We ran r2SCAN+rVV10 on Y₈GaTe₄S₃ (R-3m) and found that its shortest Y–S bond length is 2.77 angstrom, its shortest Y–Ga bond length is 2.80 angstrom and its shortest Y–Te bond length is 3.10 angstrom. We ran HSE06 hybrid DFT on Sr2NiFeO6 (Fm-3m) and found that its maximum absolute local magnetic moment on Fe (atomic-sphere integration) is 3.28 Bohr magnetons, its maximum absolute local magnetic moment on Ni (atomic-sphere integration) is 1.11 Bohr magnetons and its maximum absolute local magnetic moment on O (atomic-sphere integration) is 0.11 Bohr magnetons.